DFT results

With HSE, we obtain for a substitutional Si impurity at the Ga site paired with a N interstitial in gallium nitride (charge +1, spin 1/2, about Cs symmetry, nucleus: Ga with 4 N at 1.91 to 1.94 Å, 2.6 Å from the atom with the most spin) (remark: the isotropic part lacks core polarization) an isotropic hf interaction constant a of ⁶⁹Ga of 109 MHz and a dipolar hyperfine coupling T(⁶⁹Ga) (A∥ = A_iso + 2T) of 16.8 MHz. Calculations on a substitutional Mn impurity at the Ga site in beta-gallium oxide (C2/m) (charge -1, spin 5/2, on the Ga site with 6 O at a mean 2.00 Å, about Cs symmetry, nucleus: Ga with 4 O at 1.80 to 1.87 Å, 3.27 Å from the atom with the most spin, mean of 2 alike) with r2SCAN on HSE06 geometries (remark: the isotropic part lacks core polarization; in a test radical the isotropic part was over 25% off the all-electron value) yield an isotropic hf interaction constant a of ⁶⁹Ga of 8.17 MHz and a dipolar hyperfine coupling T(⁶⁹Ga) (A∥ = A_iso + 2T) of 0.44 MHz.